DFT results

Task: estimate the r²SCAN result for InCuO [#15] (pressurized to 2.5 GPa).
Answer: cell volume per atom 17.2 Å3/atom

Task: estimate the PBEsol result for CSi3 [#115].
Answer: cell volume per atom 14.6 Å3/atom

Q: What does r²SCAN give for ZrV5CN5 [#156]?
A: The cell volume per atom is 9.2 Å3/atom.

Q: What does LDA give for L11 PtCu (uniaxial strain ∥ [0001]: -1%)?
A: The cell volume per atom is 13.0 Å3/atom.

Task: estimate the PET-OMAD-S+D3(BJ) (machine-learned potential) result for WMoS2Se2 [P-6m2] (-0.5% biaxial strain in the (0001) plane).
Answer: cell volume per atom 17.3 Å3/atom

Q: What does r²SCAN give for ordered Hg0.5Zn0.5Se0.5Te0.5 [#160] (biaxial ε∥ = -3%, (10-10) plane)?
A: The cell volume per atom is 28.0 Å3/atom.

Q: What does PBEsol give for CuZn3Sn2 [Pmm2] (+0.5% biaxial strain in the (100) plane)?
A: The cell volume per atom is 18.8 Å3/atom.

Q: What does LDA give for ordered Ga0.75Al0.25 [#139]?
A: The cell volume per atom is 16.9 Å3/atom.